Computed values

rev-vdW-DF2 predicts that Ag substituting for one Ti atom 4.6 Å beneath the Si/Ti-terminated (131) surface of C54 TiSi2 (axes a < b < c) has a height of the silver atom over the uppermost atoms of the pristine surface of -4.56 Å, an off-site displacement of Ag of 0.05 Å, a nearest-neighbor Ag–Si distance of 2.62 Å, a Bader net atomic charge Q(Ag) of -0.34 e and a maximum host-atom displacement Δr_max of 0.30 Å.